| crystal | space group | system | method | remark | result |
|---|---|---|---|---|---|
| amorphous indium gallium zinc oxide with an atomic ratio of In:Ga:Zn = 3:1:2 | - | O atom (bonded to 2 In, 1 Ga and 1 Zn at 1.85 to 2.37 Å), quenched structure 5, no defects | r²SCAN with semicore states | such values missed their lab check; a learned potential made the glass | C_Q (e²qQ/h) of ¹⁷O -3.45 MHz |
| amorphous indium gallium zinc oxide with an atomic ratio of In:Ga:Zn = 1:1:2 | - | Ga atom (bonded to 4 O; 1.94 Å from the defect) at an O vacancy (charge +2; the missing O was bonded to 2 Ga and 1 Zn; nearest metals Ga at 1.7 Å, Zn at 1.9 Å, Ga at 1.9 Å, Zn at 3.3 Å and In at 3.3 Å) | HSE06 on r²SCAN geometries | such values missed their lab check; a learned potential made the glass; the structure isn't a minimum in HSE06; includes a lasting rearrangement of the glass | ⁷¹Ga C_Q 12.7 MHz |
| HMe-amd adsorbed on Ni-terminated δ-Ni2Si(100) (axes b < a < c) | - | HMe-amd: N,N'-dimethylacetamidine | optB88-vdW//rev-vdW-DF2 | the same calculation in rev-vdW-DF2 missed its lab check on binding energies | harmonic Gibbs free energy of adsorption at 10 Pa and 200 °C -0.53 eV; harmonic Gibbs free energy of adsorption at 10 Pa and 300 °C -0.23 eV; harmonic Gibbs free energy of adsorption at 10 Pa and 400 °C 0.06 eV |
| gaseous AlCl2(dmae)⁻ | - | doublet, anion of: dichloro(2-dimethylaminoethoxo)aluminium | ωB97X-D3(BJ) | the ion is at best metastable | zero point energy (ZPE) 4.027 eV |
| GeHF₂ + Cl channel of gas-phase GeHF₂Cl dissociation | - | - | CCSD(T)//ωB97X-D3(BJ) | not checked against measurements | bond dissociation energy at 0 K 4.17 eV |
| two-atom system of uncharged Cl and Tl in free space | - | best candidate found for the electronic ground state | scalar-relativistic r²SCAN | - | relative energy E_rel of the second-lowest vs. the lowest electronic configuration found at 0.3 Å 0.89 eV; relative energy E_rel of the second-lowest vs. the lowest electronic configuration found at 0.35 Å 0.09 eV; relative energy E_rel of the second-lowest vs. the lowest electronic configuration found at 0.4 Å 0.57 eV; relative energy E_rel of the second-lowest vs. the lowest electronic configuration found at 0.45 Å 0.93 eV; relative energy E_rel of the second-lowest vs. the lowest electronic configuration found at 0.5 Å 0.04 eV; relative energy E_rel of the second-lowest vs. the lowest electronic configuration found at 0.6 Å 0.42 eV |
| removal of one neutral chlorine atom from SiHFCl₂⁺ in vacuum to leave SiHFCl⁺ | - | - | ωB97M-V//ωB97X-D3(BJ) | not checked against measurements | 0 K dissociation energy 1.31 eV |
| InGaZnO₄ (amorphous, quench rate = 270 K/ps) | - | In atom (bonded to 5 O; 3.46 Å from the defect) at an O vacancy holding one H (charge +1; as H on metal; the missing O was bonded to 2 In and 2 Zn; nearest metals Zn at 1.7 Å, Zn at 2.0 Å, In at 2.1 Å, In at 3.0 Å and In at 3.5 Å) | HSE06 on r²SCAN geometries | such values missed their lab check, which had only other elements; a learned potential made the glass | C_Q(¹¹⁵In) -236 MHz |
| beta-Si₃N₄ | P6₃/m, No. 176 | N antisite on the Si site (N_Si), N↑ − N↓ equivalent to 0 μB at q = -1 and 1 μB at q = -2 | HSE06 + one-dimensional multiphonon theory | depends on where the coupling is taken; such values missed their lab check badly, and real capture can be far faster | electron trapping cross-section at 300 K, direct multiphonon mechanism, trap charge -1 before capture 5.3e-23 cm²; electron trapping cross-section at 150 K, direct multiphonon mechanism, trap charge -1 before capture 5.7e-24 cm²; electron trapping cross-section at 450 K, direct multiphonon mechanism, trap charge -1 before capture 2.6e-22 cm²; electron capture coefficient C_n at 300 K by direct multiphonon capture, initial charge state -1 7.4e-16 cm³/s; apparent activation energy for thermally activated electron capture, from σ_n(T) near 300 K, capture at charge -1 0.09 eV |
| polar orthorhombic HfO₂ containing Sn on 6.25% of cation sites and uncompensated V_O on 1.56% of O sites | - | no applied stress, one SQS realization with cell contents Hf₃₀Sn₂O₆₃ | r²SCAN+rVV10 | - | volumetric mass density 10.322 g/cm^3; effective polar phonon frequency 306 1/cm |
| CaCu5-type SrCu₅ | P6/mmm, No. 191 | Fuchs–Sondheimer p = 0, no grain-boundary scattering, averaged over orientations | RPBE + a Boltzmann size-effect model | not checked against measurements; its bulk resistivity comes from a calculation that missed its lab check | electrical resistivity at T = 295 K for a square cross-section interconnect line with 5 nm width 37.3 μΩ·cm; electrical resistivity at T = 295 K for a square cross-section interconnect line with 10 nm width 24.0 μΩ·cm; electrical resistivity at T = 295 K for a square cross-section interconnect line with 20 nm width 17.1 μΩ·cm; electrical resistivity at T = 295 K for a square cross-section interconnect line with 50 nm width 13.0 μΩ·cm |
| amorphous SiO2 with 4.1 OH per nm² | - | band of the Si-Cl stretch of Cl bonded to Si (mixed with the skeletal bend at Si bonded to two C, Cl and O; one mode per cell) at the reacting site after the step O-H* + SiMe3Cl → O-SiMe2Cl* + CH4, 1.5 nm² cell | rev-vdW-DF2 | one small patch, and a learned potential made the glass; the product may have lower forms | average bond length for the stretching mode 2.114 Å |
| NH₃-assisted hydrolysis of the Ga–N bond in the GaN cluster model Ga(OH)₂(H₂O)-NHGa(OH)₂(H₂O) in aqueous solution | - | hydrolysis in 1 M etchant with 3 extra explicit solvent waters | PBE0-D3(BJ)/SMD//B3LYP-D4 | this method missed its lab check; the change with temperature is unreliable; the metal has fewer neighbors than in many solids, so may react far more easily than its film; the metal may hold too few waters; ωB97M-V's barriers on metals are below measured ones; forms with a further bridge, which can be much lower, were left out | log10 of the Eyring rate constant per bond (s⁻¹) at 80 °C and 1 M etchant 2.8 |
| tetragonal Pt₅GaP | P4/mmm, No. 123 | crystal structure from r2SCAN | r²SCAN with spin–orbit coupling | the lattice has imaginary phonons at 295 K in one or more functionals | ⟨v_F⟩ 6.28 ×10⁵ m/s |
| TaN(110)/FE-Hf₀.₅Zr₀.₅O₂(001) (Pca2_1)/TaN(110) junction at zero bias (short circuit) | - | 8 cation planes thick, ordered alloy, rock-salt TaN strained to fit the film, abrupt single-domain model, polarization counted from cubic fluorite, at the interface that the polarization points away from | r²SCAN+rVV10 | not checked against measurements; the film reconstructed here | areal density of contacts between oxygen in the film and tantalum in the electrode 15.1 per nm²; minimum O(film)–Ta(electrode) interatomic distance d_min 2.04 Å; average contact length d_avg from oxygen in the film to tantalum in the electrode 2.14 Å; areal density of contacts between zirconium in the film and nitrogen in the electrode 3.8 per nm²; minimum Zr(film)–N(electrode) interatomic distance d_min 2.38 Å; average contact length d_avg from zirconium in the film to nitrogen in the electrode 2.40 Å |
| perovskite SrTiO₃ with 1 Ti replaced by Zr in a supercell of 4 formula units | - | P1 phase under (111) epitaxial strain of 0%, referred to pseudocubic axes a ≤ b ≤ c | PBEsol on r²SCAN+rVV10 geometries | not checked against measurements; for one orientation of the dopants | average Born effective charge of Sr along the a axis 2.51 e; mean Born effective charge Z*_bb of Sr 2.51 e; mean Sr Born charge Z* parallel to the c axis 2.59 e; average Born effective charge of Zr along the a axis 6.47 e; mean Born effective charge Z*_bb of Zr 6.50 e; mean Zr Born charge Z* parallel to the c axis 6.56 e |
| non-crystalline In-Zn oxide of metal composition In:Zn = 2:1 | - | O atom (bonded to 4 In; 2.82 Å from the defect) at interstitial H (charge -1; as a hydroxyl; nearest metals Zn at 2.5 Å, Zn at 2.6 Å, In at 2.6 Å, In at 2.6 Å and In at 2.8 Å) | r2SCAN | not checked against measurements; a learned potential made the glass; it may ionize in a larger cell; metals trap two of the electrons, and in HSE06 such forms are almost never as stable as charge +1; includes a lasting rearrangement of the glass; without the cell's charged background, about 0.2 eV higher per unit of positive charge; with the core hole its sign may differ | initial-state contribution to the O 1s binding energy shift from the average over O atoms in the defect-free film 0.17 eV; initial-state ΔBE(O 1s) vs. the same atom without the defect -0.21 eV |
| interstitial N at the (113) TB in C54-type TiSi₂ | - | A = 0.72 nm² per solute, unit cell set with c > b > a | RPBE | not checked against measurements | segregation energy of the most favorable segregation site, with respect to an interstitial site in bulk TiSi₂ (negative for binding) -1.73 eV |
| [TaF₆]- in aqueous media | - | octahedral, spin multiplicity 1 | ωB97M-V/SMD//B3LYP-D4 with no outer waters | - | IAO partial charge of Ta 2.26 e; mean IAO partial charge on the F ligands -0.54 e |
| dimerized Si(100) (2×1) fully covered by NH₂/H pairs, one per dimer, with the NH₂ groups in line along one side of the row | - | Cl atom (bonded to B; one of 3 alike) of intact adsorbed BCl3, coverage 0.85 × 10¹⁴ cm⁻² | r²SCAN ΔSCF on r²SCAN+rVV10 geometries | not checked against measurements | chemical shift ΔE_b of the chlorine 2p3/2 binding energy relative to chlorine bonded to boron in BCl₃ vapour -3.42 eV; Cl 2p3/2 XPS shift due to initial-state effects, relative to B-bound Cl in BCl₃ vapor -1.55 eV; core-hole screening part of the Cl 2p3/2 CLS relative to Cl bonded to B in an isolated BCl₃ molecule -1.87 eV |
| Si₂₇C₁₈O₄₅H₅₄ model of porous organosilicate glass (SiCOH) with two methyls for every three silicon atoms | - | reaction Si-CH3 + HCl → Si-Cl + CH4 of one molecule with one Si-CH3 bond, at one 1.84 Å bond picked for a low transition state, with the attacked Si bonded to O at 1.62, O at 1.62, O at 1.63 and C at 1.84 Å, and the leaving C to 3 H and 1 Si at angles of 111°, 111° and 112° to the bond | r²SCAN+rVV10 | barely checked against measurements; the glass is a bond-switching model; probably about 0.2 eV too low, to judge by coupled cluster on molecules | transition-state energy relative to the gas-phase molecule and pristine glass 1.44 eV; E_act with respect to the molecule's most favorable state next to the bond 1.83 eV |
| gas-phase reaction GeH3(NEtMe) → GeH2 + HNEtMe | - | - | r²SCAN-D4//PBE0-D3(BJ) | not checked against measurements | H_TS − H_reactants at 298 K, single step 193.7 kJ/mol |
| 4H-SiC | P6₃mc, No. 186 | B at the C position paired with B at the C position (B_C–B_C), lowest-energy configuration for each charge state | HSE06 | not checked against measurements | trap level E_t − E_v (-/0) 1.15 eV; pressure coefficient of ε(0/-1) − E_V 7 meV/GPa; rate of change with pressure of E_C − E_T for the (0/-1) level -5 meV/GPa |
| the gas-phase dissociative ionization e⁻ + HfCp2 → HfCp⁺ + Cp + 2 e⁻ | - | - | r²SCAN-D4//ωB97X-D3(BJ) | not checked against measurements; a ground state's spin is unsure | thermochemical onset at 0 K 10.55 eV |
| wurtzite AlN with Ca on 8.33% of the cation sites and Si on 8.33% of the cation sites | - | (0001) film at -3% biaxial strain, one quasi-random Al40Ca4Si4N48 cell, single domain | r²SCAN+rVV10 | this method missed its lab check | effective thin-film piezoelectric coefficient d33,f (substrate-clamped, along the surface normal) 2.34 pm/V |
| reaction Ir(CH2CHCH2)3(g) + AlH(CH3)2(g) → IrAl(s) + 11/2 C2H4(g) | - | - | rev-vdW-DF2 | this method missed its lab check, putting depositions too far uphill | ΔE_rxn (electronic) -1.45 eV; reaction free energy at 200 °C with each gas at 1 bar -3.94 eV; reaction free energy at 300 °C with each gas at 1 bar -4.45 eV; reaction free energy at 400 °C with each gas at 1 bar -4.93 eV |
| gas-phase dissociative ionization e⁻ + SnMe2(SiH3) → SnMe2⁺ + SiH3 + 2 e⁻ | - | - | PBE0-D3(BJ)//ωB97X-D3(BJ) | not checked against measurements | thermochemical onset at 0 K 9.26 eV |
| hexagonal La₂O₃ | P3̄m1, No. 164 | diffusion of O-site C via O vacancies, path: the lowest for long-range travel within one plane, charge 0 | PBEsol | not checked against measurements | activation energy for migration 0.91 eV |
| tBuCOOH adsorbed on hydroxylated monoclinic HfO2(-111), with 2.3 terminal OH and 2.3 bridging OH per nm² | - | coverage 0.76 × 10¹⁴ cm⁻², molecular state | HSE06-D3//r²SCAN+rVV10 | not checked against measurements; at best metastable, as a reacted form is lower in r2SCAN+rVV10 | E_ad (negative values indicate attraction to the surface) -1.75 eV |
| Ni2TiIn | Fm-3m | r2SCAN structure | r2SCAN | the lattice has imaginary phonons at 295 K in one or more functionals | G/A (ballistic) across (001) 0.658 ×10¹⁵ S/m²; G/A (ballistic) across (110) 0.727 ×10¹⁵ S/m²; G/A (ballistic) across (111) 0.776 ×10¹⁵ S/m² |
| gas-phase reaction Rh(iPr-amd)(cod) + NH3 → Rh(NH2)(cod) + HiPr-amd | - | cod: 1,5-cyclooctadiene, iPr-amd: N,N'-diisopropylacetamidinato | PBE0-D3(BJ) | not checked against measurements | reaction enthalpy at 298 K 133.3 kJ/mol; molar reaction entropy Δ_rS_m at 298 K and 1 bar 63 J/(mol K) |
| first intermediate in the aqueous cleavage of the Ge-Cl bond of Ge(OH)3-Cl by HF | - | 3 further explicit waters, etchant at 1 mol/L, associative path; at this point: adduct | B3LYP-D4/C-PCM | - | d(Ge–Cl) for the bond to the leaving group 2.379 Å; new Ge–F bond length 1.842 Å; bond angle between the newly attached and departing groups 179 degrees |